PBEsol+D3(BJ) run on CdCs₂GeSO₃ (P1, #1) (remark: doubtful: it includes the strain energy of another functional's geometry) finished: E_mix (ref. Cs₂CdGeO₄ and Cs₂CdGeS₄, both I4̄) = 15.20 meV atom⁻¹